* Co₄FeNi₇ in P1̄, (12̄1) slab: r²SCAN work function 4.97 eV
* Co₆Fe₅Ge in Immm, (100) slab: r²SCAN work function 4.86 eV
* Pd3Au7 in C2/m, (100) surface: r²SCAN work function 5.00 eV
* B₂MnMo₂ in P4/mbm, (201) slab: r²SCAN work function 4.62 eV
* Hf₂Zn₃ in Cmcm, (170) slab: r²SCAN work function 4.23 eV
* Fe₈Pt in I4/mmm, (107) slab: r²SCAN work function 4.63 eV
* Co₂Sn₂Th in P4/nmm, (103) slab: r²SCAN work function 4.18 eV
* C₃Ga₂Ti₅ in R3̄m, (011̄2) slab: r²SCAN work function 3.89 eV
* CoSbV in F4̄3m, (100) slab: r²SCAN work function 3.97 eV
* Cr₂GaV₃ in P3̄m1, (011̄1) slab, no spin: GGA-PBEsol work function 4.09 eV
* IrMo₃ in Pm3̄n, (110) slab: DFT-LDA work function 4.59 eV
* CrMnSi₂ in P2₁, (100) slab: r²SCAN work function 4.26 eV
* monoclinic AgO, (111) slab: r²SCAN work function 5.89 eV
* MnFe4 in Fmmm, (015) surface: r²SCAN work function 3.74 eV
* Si₂Th₃ in P4/mbm, (110) slab: r²SCAN work function 2.96 eV
* C₂ThU in R3̄m, (101̄4) slab: r²SCAN work function 2.13 eV